First-principles data

1. glassy ZrO₂-Al₂O₃-Ta₂O₅ (25.7 mol% Al₂O₃ and 13.2 mol% Ta₂O₅, balance ZrO₂): r2SCAN with HSE06's shift (remark: a learned potential made the glass) calculated Tauc gap 5.05 eV, refractive index at 633 nm 2.011